Computed values

According to r2SCAN, KScSeS [R3m] (at 600 K) has a lattice thermal conductivity (a) of 2.6 W/(m K), a lattice thermal conductivity (b) of 2.6 W/(m K) and a lattice thermal conductivity (c) of 1.4 W/(m K).
According to r2SCAN+rVV10, 1T-Gd2CCl2 (at 600 K) has a lattice thermal conductivity of 2.9 W/(m K), an isotopically pure lattice thermal conductivity of 2.9 W/(m K), a lattice thermal conductivity in 100 nm grains of 2.2 W/(m K), a lattice thermal diffusivity of 1.6 mm²/s, an isochoric heat capacity of 1.80 MJ/(m³ K) and a heat capacity weighted anharmonic linewidth percent of frequency of 4.6.
According to r2SCAN, monoclinic AgScW2O8 [C2/c, No. 15] (at 600 K) has a lattice thermal conductivity (a) of 2.0 W/(m K), a lattice thermal conductivity (b) of 1.4 W/(m K) and a lattice thermal conductivity (c) of 2.9 W/(m K).
According to r2SCAN, orthorhombic ErAsTe [Pnma, No. 62] (at 300 K) has a lattice thermal conductivity (a) of 4.0 W/(m K), a lattice thermal conductivity (b) of 5.8 W/(m K) and a lattice thermal conductivity (c) of 3.0 W/(m K).
At the r2SCAN level, Ba2HfSnO6 [Fm-3m] (at 300 K) shows a lattice thermal conductivity of 9.1 W/(m K), an isotopically pure lattice thermal conductivity of 9.2 W/(m K), a lattice thermal conductivity in 100 nm grains of 6.3 W/(m K), a lattice thermal diffusivity of 3.8 mm²/s, an isochoric heat capacity of 2.39 MJ/(m³ K) and a heat capacity weighted anharmonic linewidth percent of frequency of 1.6.
According to r2SCAN, orthorhombic MgPdPt2O6 [Cmmm, No. 65] (at 300 K) has a lattice thermal conductivity of 30 W/(m K), an isotopically pure lattice thermal conductivity of 30 W/(m K), a lattice thermal conductivity in 100 nm grains of 14 W/(m K), a lattice thermal diffusivity of 11 mm²/s, an isochoric heat capacity of 2.69 MJ/(m³ K) and a heat capacity weighted anharmonic linewidth percent of frequency of 1.0.
At the r2SCAN level, rhombohedral yttrium scandate [R-3, No. 148] (at 600 K) shows a lattice thermal conductivity (a) of 4.8 W/(m K), a lattice thermal conductivity (b) of 4.8 W/(m K) and a lattice thermal conductivity (c) of 4.5 W/(m K).
According to r2SCAN, rhombohedral PbMgF6 [R-3, No. 148] (at 600 K) has a lattice thermal conductivity of 2.4 W/(m K), an isotopically pure lattice thermal conductivity of 2.4 W/(m K), a lattice thermal conductivity in 100 nm grains of 2.1 W/(m K), a lattice thermal diffusivity of 0.84 mm²/s, an isochoric heat capacity of 2.88 MJ/(m³ K) and a heat capacity weighted anharmonic linewidth percent of frequency of 7.6.